First-principles data

1. bare W(110), surface W atom (bonded to 10 W, and to O of the adsorbate; 0.1 Å above the adsorbate-free surface's top heavy atom) beside intact adsorbed H2O, coverage 0.88 per nm²: r2SCAN+rVV10 shortest bond length W-W 2.75 Å, longest bond length W-W 3.18 Å, bond length W-O (to the adsorbate) 2.26 Å
2. freestanding Hf$_{0.5}$Zr$_{0.5}$O$_2$ membrane with (001) faces and 6 cation layers, derived from the monoclinic P21/c polymorph, Hf and Zr in alternate planes, 2×1 cell, bare, doped with 2 La for Hf and 1 O vacancy per 53 Å² cell, dopants in the middle layers: one-shot HSE06 on r2SCAN+rVV10 orbitals and geometries (remark: not checked against measurements) solution energy (taking up hexagonal La2O3 and giving off monoclinic HfO2) 0.417 eV per La
3. reaction Co(iPr-dad)2* → Co(CH3CH(CH3)NCHCNCH(CH3)CH3)(iPr-dad)* + H* on Co/Si-terminated CoSi(100) precovered with 3.8 I per nm², 1.56 nm² cell, iPr-dad: 1,4-diisopropyl-1,4-diazabutadiene: rev-vdW-DF2 (remark: this method missed its lab check on clean surfaces' barriers; the search may have missed a lower arrangement of the layer) activation barrier from the adsorbed reactant 0.87 eV
4. Cl_O defect in a-Ga-Zn-O (Ga/Zn = 2/1), at an O site originally bonded to Ga at 1.87 Å, Ga at 1.90 Å, Ga at 1.94 Å: HISS (remark: a learned potential made the glass; not checked against measurements; one site in one model) Fermi level, counted upwards from the conduction band minimum, at which the ion takes two electrons and parts into a neutral O vacancy and a distant ion (charge +1) -0.31 eV
5. a free-standing (101) film of 6 cation layers cut from tetragonal (P42/nmc) Hf0.5Zr0.5O2, indexed on a 3.6 × 3.6 × 5.2 Å cell, Hf and Zr in alternate planes, 1×2 cell, bare, doped with 1 Si for Hf per 90 Å² cell, dopants in the outermost cation layer at the face with the lower vacuum level before doping: one-shot HSE06 on r2SCAN+rVV10 orbitals and geometries (remark: not checked against measurements; the k-mesh can miss a band edge) ionisation energy (face with the higher vacuum level before doping) 7.60 eV, ionisation energy (face with the lower vacuum level before doping) 7.89 eV, electron affinity (face with the higher vacuum level before doping) 2.29 eV, electron affinity (face with the lower vacuum level before doping) 2.57 eV, calculated band gap (counting any surface states) 5.32 eV
6. dissociation of adsorbed SiH$_2$I$_2$ into adsorbed SiH$_2$I and I on the Si-terminated C54-TiSi$_2$(111) surface precovered with 4.4 CH$_3$CH(CH$_3$)O/nm², 1.36 nm² cell: r2SCAN+rVV10//rev-vdW-DF2 (remark: the same calculation in rev-vdW-DF2 missed its lab check on clean surfaces' barriers; the surface itself rearranges; the layer rearranges into a lower form than its reference; an adsorbed state may be short-lived; the layer has a lower arrangement that the search missed; counts from the reactant's rearranged layer; the top may be too high, as its layer is in a higher form than the reactant's; the search may have missed a lower arrangement of the layer; getting through the layer probably has a higher barrier; no saddle, and the path may rise further) energy of the proposed path's top above the adsorbed reactant 1.29 eV
7. α-cristobalite SiO$_2$(101) at a hydroxyl coverage of 4.9 nm⁻² (one OH per silanol Si), reaction O-AlMeCl* + NH2 → O-AlCl(CH2)* + NH3 (hydrogen abstraction by a radical; following O-H* + AlMe2Cl → O-AlMeCl* + CH4; the grafted Al is bonded to one O and one OH of the surface), 1.63 nm² cell: HSE06-D3(BJ)//r2SCAN+rVV10 calculated gap of the thin slab with its surface states (before the step) 6.39 eV, highest occupied level of the slab (before the step, relative to vacuum) -7.99 eV, lowest unoccupied level of the slab (before the step, relative to vacuum) -1.60 eV, calculated gap of the thin slab with its surface states (at the transition state) 3.26 eV, calculated gap of the thin slab with its surface states (after the step, with any gaseous product gone) 3.88 eV, highest occupied level of the slab (after the step, with any gaseous product gone, relative to vacuum) -6.60 eV
8. amorphous gallium zinc oxide with an atomic Ga:Zn ratio of 1:2, O atom (bonded to 1 Ga and 2 Zn; 3.98 Å from the defect) at an O vacancy with one H 2.1 Å away (charge +1; as H on metal; the missing O was bonded to 3 Ga; the metals nearest to the vacant site are Ga at 1.9 Å, Ga at 2.2 Å, Ga at 2.4 Å, Zn at 2.6 Å and Zn at 2.7 Å): r²SCAN (remark: not checked against measurements; a learned potential made the glass; without the cell's charged background, about 0.2 eV higher per unit of positive charge; with the core hole its sign may differ) initial-state O 1s binding-energy shift (relative to its element's mean in the defect-free film) -0.48 eV, initial-state O 1s binding-energy shift (relative to the same atom without the defect) -0.21 eV
9. elementary step Si$_2$H$_6$* → SiH$_3$SiH$_2$* + H* on the Ni/Si-terminated NiSi(111) surface precovered by 1.3 iPr-amd nm⁻², 1.54 nm² cell, iPr-amd: N,N'-diisopropylacetamidinate: harmonic transition-state theory on r2SCAN+rVV10//rev-vdW-DF2 (remark: the same calculation in rev-vdW-DF2 missed its lab check on clean surfaces' barriers; the layer rearranges into a higher form than its reference, and a lower one may exist; the barrier may be far too high, as the top wasn't joined to the reactant; no saddle, as the path falls straight to the products) log10 of the backward rate constant in s⁻¹ (300 °C, per site at unit coverages) -1.0
10. tetragonal tungsten disilicide (I4/mmm, no. 139), Cl trapped at a vacancy of W: r²SCAN (remark: not checked against measurements) log10 of the vacancies per host atom needed to trap half of the Cl (100 °C) -82.6, log10 of the vacancies per host atom needed to trap half of the Cl (400 °C) -46.0, log10 of the vacancies per host atom needed to trap half of the Cl (800 °C) -29.1
11. the reaction Ru(cymene)(chd)* → Ru(chd)* + cymene* on Ru(0001) precovered with 5.0 H per nm², 1.59 nm² cell, chd: 1,3-cyclohexadiene, cymene: p-cymene: harmonic transition-state theory on rev-vdW-DF2 (remark: this method missed its lab check on clean surfaces' barriers; the search may have missed a lower arrangement of the layer; any barrier to entering the layer is left out; DFT didn't follow the whole path; may be too fast, as any rise to the separated fragments isn't counted) log10 of the reaction probability per collision from the gas (300 °C, if the layer doesn't block it) 0.0
12. amorphous mixed oxide of indium, gallium and zinc in the atomic proportions 2:3:1, Ga atom (bonded to 6 O; 2.51 Å from the defect) at interstitial H (charge +1; as a hydroxyl; nearest metals Ga at 2.4 Å, Ga at 2.5 Å, In at 2.7 Å, Ga at 2.9 Å and Ga at 3.0 Å): LAK on r2SCAN geometries (remark: such values missed their lab check; a learned potential made the glass) quadrupole coupling C_Q of ⁷¹Ga -5.9 MHz